Simulation summary

Task: estimate the GGA-PBEsol result for BiPb11 (Pmm2, no. 25) (uniaxial [001] strain of +1.6%).
Answer: volume 30.0 Å³ per atom

Q: What does GGA-PBEsol give for NiCoSi4 (C2/m, no. 12) (+0.75% isotropic strain within the (001) plane)?
A: The volume is 12.7 Å³ per atom.